Calculated properties

tetragonal CaHfCu2 (space group P4/mmm, no. 123) by WC → calculated band gap 0.00 eV
monoclinic Cs2BiSbN2 (space group Cm, no. 8) by r²SCAN → volume 37.4 Å³ per atom
trigonal WTa2Mo6 (space group P-31m, no. 162) by EAM (force field) → bulk modulus 265 GPa
orthorhombic Sr2CuGa3 (space group Pmm2, no. 25) by r²SCAN → volume 24.8 Å³ per atom